Rb2Sc2As2S (I4/mmm) / HSE06 (remark: doubtful: it includes the strain energy of another functional's geometry) / formation energy -1.19 eV/atom
Pt2Fe5Pd (Imm2) / HSE06 (remark: doubtful: it includes the strain energy of another functional's geometry) / formation energy -0.14 eV/atom
tetragonal Fe₆InGe (P4/mmm, #123) / GAM / formation energy -0.02 eV/atom
CH4N2Te (P21/c) / LDA (remark: doubtful: it includes the strain energy of another functional's geometry) / formation energy -0.17 eV/atom
RuIrCo4 (C2/m) / r²SCAN (remark: doubtful: it includes the strain energy of another functional's geometry) / formation energy 0.41 eV/atom
monoclinic Bi₂YS₄Cl (C2/m, #12) / r²SCAN / formation energy -1.17 eV/atom
triclinic C₁₆H₁₁IO (P1, #1) / PBEsol+D3(BJ) (remark: doubtful: it includes the strain energy of another functional's geometry) / formation energy -0.02 eV/atom
monoclinic NbMo₂S₄ (C2/m, #12) / SCAN (remark: doubtful: it includes the strain energy of another functional's geometry) / formation energy -0.85 eV/atom